r2SCAN run on Cl substituting for Rh at the Σ3 (112)[1-10] symmetric tilt grain boundary in CsCl-type RhAl, one solute atom per 0.87 nm² (remark: not checked against measurements) finished: energy of the solute at its most stable segregation site minus that on a substitutional site in bulk RhAl = -1.69 eV